Computed values

DFT (PBE) gives rhombohedral Ti₂PbSnO₆ (#148) a bulk modulus B_0 of 90 GPa.